r2SCAN+U run on Sr₂AgFeO₆ (strontium silver iron oxide) in I4/m finished: density = 5.91 g/cm³, energy above competing phases = 114 meV/atom, states at Fermi level = 0.22 per eV per atom
DFT (r2SCAN) run on NbBO₄ in I4₁/a finished: density = 5.68 g/cm³, energy above competing phases = 196 meV/atom, cohesive energy = 6.60 eV/atom; vs lab value: NbBO4 (zircon type, I41/amd): density = 5.27 g/cm³ (X-ray density)